DFT results

Calculations on In-site Zn (ZnIn) in rhombohedral Sc₃InS (R-3m) (1 in 7) with PET-OMAD-S (machine-learned potential) yield an energy of substitution of 1.12 eV.

With optPBE-vdW, we obtain for Al-site Cr (CrAl) in hexagonal AlB₂ (P6/mmm) (12.5% Cr) (remark: doubtful) a net spin magnetization integrated over the cell of 1.325 μB and a highest spin moment of any atom of 1.212 μB.

With HSE06, we obtain for a neutral Y-on-Ca antisite in CaY2Se4 (P2/m) (28-atom cell) a calculated maximum bandgap in the neighbourhood of the Fermi energy of 1.750 eV and a calculated HOMO-LUMO gap of 0.000 eV.

With r²SCAN, we obtain for Cd-site Sb (SbCd) in tetragonal Mg₂CdZnTe₄ (I-42m) (1 in 4) (remark: doubtful: the k-mesh, or the interpolation on it, may be too coarse) a calculated maximum bandgap in the neighbourhood of the Fermi energy of 0.533 eV.